Ga3NAs2 in P3m1, biaxially strained by +2.4% in the (10-10) plane, cell otherwise fixed by PBEsol -> min. optical phonon freq. at Γ (imag. as negative) 56.77 cm-1
Sc8Zr2MgZn in I4/mmm by PBEsol -> min. optical phonon freq. at Γ (imag. as negative) 75.23 cm-1